Simulation summary

RhCu<sub>2</sub>Ag<sub>2</sub> [No. 12]
functional: HSE06 hybrid DFT
B<sub>0</sub>: 125 GPa

LuCu<sub>4</sub>Ga [No. 65]
functional: DFT (PBEsol)
B<sub>0</sub>: 129 GPa

BaCaPtO<sub>3</sub> [No. 12]
functional: MACE-MPA-0 (machine-learned potential)
B<sub>0</sub>: 98 GPa

AgPt [No. 129]
functional: PET-OMAD-S (machine-learned potential)
B<sub>0</sub>: 169 GPa

Ti<sub>2</sub>NiPd<sub>2</sub> [No. 8]
functional: PET-OMat-S (machine-learned potential)
B<sub>0</sub>: 154 GPa

ordered Ta<sub>0.5</sub>Nb<sub>0.5</sub>As<sub>2</sub> [No. 8]
functional: DFT (PBEsol)
B<sub>0</sub>: 142 GPa

Sn7Ge6Pb2Si [Pm]
functional: SevenNet-l3i5 (machine-learned potential)
B<sub>0</sub>: 47 GPa

ordered SrS<sub>0.75</sub>Se<sub>0.25</sub> [No. 221]
functional: DFT (PBEsol)
B<sub>0</sub>: 51 GPa

W4Si3Ge [C2/m]
functional: DFT (PBEsol)
remark: doubtful: it relaxed to a cell whose proportions differ from the given one's by over 8%
B<sub>0</sub>: 221 GPa

La3InCu4O8 [R-3m]
functional: PET-OMAD-S (machine-learned potential)
B<sub>0</sub>: 142 GPa

AuLi<sub>2</sub>Zn [No. 216]
functional: PET-OMat-S (machine-learned potential)
B<sub>0</sub>: 56 GPa

InGaSc<sub>4</sub>N<sub>6</sub> [No. 8]
functional: DFT (PBEsol)
B<sub>0</sub>: 161 GPa

NbV<sub>3</sub>C<sub>4</sub> [No. 25]
functional: DFT (PBEsol)
B<sub>0</sub>: 218 GPa

Zr<sub>4</sub>HfRu [No. 123]
functional: DFT (PBEsol)
B<sub>0</sub>: 119 GPa

stannite-type copper zinc germanium selenide
functional: PET-OMAD-S (machine-learned potential)
B<sub>0</sub>: 67 GPa

Mg<sub>2</sub>SiTe<sub>4</sub> [No. 121]
functional: GAM
B<sub>0</sub>: 22 GPa